| crystal | space group | theory | static dielectric constant |
|---|---|---|---|
| Zr3GeO8 | I-42m | r2SCAN | 23.1 |
| LaCN2F | Cmcm | r2SCAN | 14.5 |
| CaFe2O4-type Ho2BaO4 | - | r2SCAN | 17.8 |
| ordered Hf0.875Ti0.125O2 | P-1 | HSE06 | 20.2 |